Simulation summary

YScWO6 (P-31c) by r2SCAN meta-GGA -> electrons per atom (filled shells, O 2p) 4.9, band centre from the valence band top (filled shells, O 2p) -1.94 eV
Rb3Ag2HgF9 (P-3m1) by r2SCAN meta-GGA -> electrons per atom (filled shells, Rb 4p) 6.0, band centre from the Fermi level (filled shells, Rb 4p) -9.45 eV, electrons per atom (filled shells, Ag 4d) 9.4, band centre from the Fermi level (filled shells, Ag 4d) -2.82 eV, electrons per atom (filled shells, Hg 5d) 9.9, band centre from the Fermi level (filled shells, Hg 5d) -5.18 eV
YRhF₇ (#14) by r2SCAN meta-GGA -> electrons per atom (filled shells, Y 4d) 0.9, band centre from the valence band top (filled shells, Y 4d) -4.15 eV, electrons per atom (filled shells, Rh 4d) 6.6, band centre from the valence band top (filled shells, Rh 4d) -3.27 eV, electrons per atom (filled shells, F 2p) 5.5, band centre from the valence band top (filled shells, F 2p) -3.55 eV
Li₄RhZrO₆ (#5) by r2SCAN meta-GGA -> electrons per atom (filled shells, Rh 4d) 7.0, band centre from the valence band top (filled shells, Rh 4d) -3.41 eV, electrons per atom (filled shells, Zr 4d) 1.9, band centre from the valence band top (filled shells, Zr 4d) -4.12 eV, electrons per atom (filled shells, O 2p) 5.0, band centre from the valence band top (filled shells, O 2p) -3.12 eV
CsHoMgCl6 (P312) by r²SCAN+rVV10 -> electrons per atom (filled shells, Cs 5p) 6.0, band centre from the valence band top (filled shells, Cs 5p) -5.51 eV, electrons per atom (filled shells, Ho 5d) 1.7, electrons per atom (filled shells, Cl 3p) 5.6, band centre from the valence band top (filled shells, Cl 3p) -0.97 eV
AgSb₄ (#14) by r²SCAN+rVV10 -> electrons per atom (filled shells, Ag 4d) 9.8, band centre from the Fermi level (filled shells, Ag 4d) -5.07 eV, electrons per atom (filled shells, Sb 5s) 1.8, band centre from the Fermi level (filled shells, Sb 5s) -9.33 eV, electrons per atom (filled shells, Sb 5p) 3.3, band centre from the Fermi level (filled shells, Sb 5p) -3.12 eV
KCePdSe₃ (#11) by r²SCAN+rVV10 -> electrons per atom (filled shells, K 3p) 6.0, band centre from the Fermi level (filled shells, K 3p) -13.87 eV, electrons per atom (filled shells, Ce 5d) 2.2, electrons per atom (filled shells, Ce 4f) 1.0, band centre from the Fermi level (filled shells, Ce 4f) -1.12 eV, electrons per atom (filled shells, Pd 4d) 9.1
La2MgIrO6 (R-3) by r2SCAN meta-GGA -> electrons per atom (filled shells, La 5d) 1.2, band centre from the Fermi level (filled shells, La 5d) -4.30 eV, electrons per atom (filled shells, La 4f) 0.2, band centre from the Fermi level (filled shells, La 4f) -3.27 eV, electrons per atom (filled shells, Ir 5d) 6.6, band centre from the Fermi level (filled shells, Ir 5d) -3.68 eV
CsCrOsO₆ (#149) by r2SCAN meta-GGA -> electrons per atom (filled shells, Cs 5p) 5.9, band centre from the valence band top (filled shells, Cs 5p) -7.07 eV, electrons per atom (filled shells, Cr 3d) 4.0, band centre from the valence band top (filled shells, Cr 3d) -2.71 eV, electrons per atom (filled shells, Os 5d) 4.8, band centre from the valence band top (filled shells, Os 5d) -6.44 eV
MgNbIrZn (#216) by r2SCAN meta-GGA -> electrons per atom (filled shells, Nb 4d) 4.8, band centre from the valence band top (filled shells, Nb 4d) -2.47 eV, electrons per atom (filled shells, Ir 5d) 8.2, band centre from the valence band top (filled shells, Ir 5d) -3.12 eV, electrons per atom (filled shells, Zn 3d) 10, band centre from the valence band top (filled shells, Zn 3d) -7.55 eV
Ca4Ag3In (Pmm2) by r2SCAN meta-GGA -> electrons per atom (filled shells, Ag 4d) 9.9, band centre from the Fermi level (filled shells, Ag 4d) -5.06 eV, electrons per atom (filled shells, In 5s) 1.7, band centre from the Fermi level (filled shells, In 5s) -5.37 eV, electrons per atom (filled shells, In 5p) 3.2, band centre from the Fermi level (filled shells, In 5p) -1.49 eV
TiCu₉In₂ (#166) by r2SCAN meta-GGA -> electrons per atom (filled shells, In 5p) 2.6, band centre from the Fermi level (filled shells, In 5p) -3.84 eV
Bi₂SeS₂ (#71) by r²SCAN+rVV10 -> electrons per atom (filled shells, Bi 6s) 2.0, band centre from the valence band top (filled shells, Bi 6s) -10.23 eV, electrons per atom (filled shells, Bi 6p) 2.2, electrons per atom (filled shells, Se 4p) 4.7, band centre from the valence band top (filled shells, Se 4p) -1.75 eV, electrons per atom (filled shells, S 3p) 4.7
CsAsTe₂ (#14) by r²SCAN+rVV10 -> electrons per atom (filled shells, Cs 5p) 6.0, band centre from the valence band top (filled shells, Cs 5p) -8.53 eV, electrons per atom (filled shells, As 4s) 1.9, band centre from the valence band top (filled shells, As 4s) -10.66 eV, electrons per atom (filled shells, As 4p) 3.1, band centre from the valence band top (filled shells, As 4p) -3.62 eV
C₁₄H₁₃AgN₂O₁₀ (#2) by r²SCAN+rVV10 -> electrons per atom (filled shells, Ag 4d) 9.9, band centre from the valence band top (filled shells, Ag 4d) -1.33 eV, electrons per atom (filled shells, C 2p) 2.3, band centre from the valence band top (filled shells, C 2p) -5.55 eV, electrons per atom (filled shells, O 2p) 4.7, band centre from the valence band top (filled shells, O 2p) -4.39 eV
BaPtGe₂ (#63) by r2SCAN meta-GGA -> electrons per atom (filled shells, Ba 5p) 6.0, band centre from the Fermi level (filled shells, Ba 5p) -13.93 eV, electrons per atom (filled shells, Pt 5d) 9.0, band centre from the Fermi level (filled shells, Pt 5d) -3.81 eV, electrons per atom (filled shells, Ge 4s) 1.6, band centre from the Fermi level (filled shells, Ge 4s) -8.37 eV
TaNbCo₂Sn₂ (#6) by r2SCAN meta-GGA -> electrons per atom (filled shells, Sn 5s) 1.3, band centre from the valence band top (filled shells, Sn 5s) -7.72 eV, electrons per atom (filled shells, Sn 5p) 3.0, band centre from the valence band top (filled shells, Sn 5p) -2.67 eV
C₁₀H₂₆IKN₂O₆ (#2) by r²SCAN+rVV10 -> electrons per atom (filled shells, K 3p) 6.0, band centre from the valence band top (filled shells, K 3p) -11.44 eV, electrons per atom (filled shells, C 2p) 2.8, band centre from the valence band top (filled shells, C 2p) -5.52 eV, electrons per atom (filled shells, O 2p) 4.8, band centre from the valence band top (filled shells, O 2p) -3.11 eV
C₆H₁₄AgClN₂O₄ (#11) by r²SCAN+rVV10 -> electrons per atom (filled shells, Ag 4d) 9.8, band centre from the valence band top (filled shells, Ag 4d) -1.86 eV, electrons per atom (filled shells, C 2p) 2.9, band centre from the valence band top (filled shells, C 2p) -4.54 eV, electrons per atom (filled shells, O 2p) 4.7, band centre from the valence band top (filled shells, O 2p) -3.78 eV
KLuSe2 (R-3m) by r²SCAN+rVV10 -> electrons per atom (filled shells, K 3p) 6.0, band centre from the valence band top (filled shells, K 3p) -13.35 eV, electrons per atom (filled shells, Lu 5d) 1.8, electrons per atom (filled shells, Lu 4f) 14, band centre from the valence band top (filled shells, Lu 4f) -4.18 eV, electrons per atom (filled shells, Se 4p) 4.9
CsKZnSn (#11) by r2SCAN meta-GGA -> electrons per atom (filled shells, Sn 5s) 1.7, band centre from the valence band top (filled shells, Sn 5s) -6.68 eV, electrons per atom (filled shells, Sn 5p) 4.1, band centre from the valence band top (filled shells, Sn 5p) -1.30 eV
MgNiSi₃ (#65) by r2SCAN meta-GGA -> electrons per atom (filled shells, Ni 3d) 8.9, band centre from the Fermi level (filled shells, Ni 3d) -3.13 eV, electrons per atom (filled shells, Si 3p) 3.1, band centre from the Fermi level (filled shells, Si 3p) -4.26 eV
SrRh₄Sb₂ (#136) by r2SCAN meta-GGA -> electrons per atom (filled shells, Rh 4d) 8.4, band centre from the Fermi level (filled shells, Rh 4d) -2.54 eV, electrons per atom (filled shells, Sb 5s) 1.5, band centre from the Fermi level (filled shells, Sb 5s) -10.49 eV, electrons per atom (filled shells, Sb 5p) 3.4, band centre from the Fermi level (filled shells, Sb 5p) -4.07 eV
C8H12O8Si (P-421c) by r²SCAN+rVV10 -> electrons per atom (filled shells, H 1s) 0.6, band centre from the valence band top (filled shells, H 1s) -3.92 eV, electrons per atom (filled shells, Si 3p) 0.9, band centre from the valence band top (filled shells, Si 3p) -6.16 eV, electrons per atom (filled shells, C 2p) 2.5, band centre from the valence band top (filled shells, C 2p) -4.23 eV
SrPdSn (#189) by r2SCAN meta-GGA -> electrons per atom (filled shells, Pd 4d) 9.5, band centre from the Fermi level (filled shells, Pd 4d) -3.01 eV, electrons per atom (filled shells, Sn 5s) 1.6, band centre from the Fermi level (filled shells, Sn 5s) -7.25 eV, electrons per atom (filled shells, Sn 5p) 3.1, band centre from the Fermi level (filled shells, Sn 5p) -2.41 eV
Hf₃Pd₂AuAl₃ (#189) by r2SCAN meta-GGA -> electrons per atom (filled shells, Al 3p) 2.5, band centre from the Fermi level (filled shells, Al 3p) -3.27 eV
LaCeGeI₂ (#156) by r²SCAN+rVV10 -> electrons per atom (filled shells, Ge 4s) 1.4, band centre from the valence band top (filled shells, Ge 4s) -7.23 eV, electrons per atom (filled shells, Ge 4p) 3.1, band centre from the valence band top (filled shells, Ge 4p) -0.93 eV, electrons per atom (filled shells, I 5p) 5.2, band centre from the valence band top (filled shells, I 5p) -3.47 eV
K₆Co₃Br₁₄ (#143) by r²SCAN+U+rVV10 -> electrons per atom (filled shells, K 3p) 6.0, band centre from the Fermi level (filled shells, K 3p) -11.95 eV, electrons per atom (filled shells, Co 3d) 7.3, band centre from the Fermi level (filled shells, Co 3d) -3.31 eV, electrons per atom (filled shells, Br 4p) 5.6, band centre from the Fermi level (filled shells, Br 4p) -1.39 eV
BaCu₉Ge₄ (#140) by r2SCAN meta-GGA -> electrons per atom (filled shells, Ba 5p) 6.0, band centre from the Fermi level (filled shells, Ba 5p) -13.28 eV, electrons per atom (filled shells, Cu 3d) 9.7, band centre from the Fermi level (filled shells, Cu 3d) -3.39 eV, electrons per atom (filled shells, Ge 4s) 1.6, band centre from the Fermi level (filled shells, Ge 4s) -9.07 eV
CaCuAg (#14) by r2SCAN meta-GGA -> electrons per atom (filled shells, Cu 3d) 9.9, band centre from the Fermi level (filled shells, Cu 3d) -2.87 eV, electrons per atom (filled shells, Ag 4d) 9.9, band centre from the Fermi level (filled shells, Ag 4d) -5.14 eV
copper germanate (#14) by r2SCAN meta-GGA -> electrons per atom (filled shells, O 2p) 5.1, band centre from the valence band top (filled shells, O 2p) -3.84 eV
YHfNi (#129) by r2SCAN meta-GGA -> electrons per atom (filled shells, Y 4d) 2.1, band centre from the Fermi level (filled shells, Y 4d) -1.36 eV, electrons per atom (filled shells, Hf 5d) 3.2, band centre from the Fermi level (filled shells, Hf 5d) -1.90 eV, electrons per atom (filled shells, Ni 3d) 8.8, band centre from the Fermi level (filled shells, Ni 3d) -2.29 eV